DFT results

At the DFT-LDA level, Ir2SnPb7 (Cm) (remark: doubtful: it includes the strain energy of another functional's geometry) shows an energy of mixing from IrSn4 and IrPb4 in the P4/nbm structure of 3.147 meV/atom.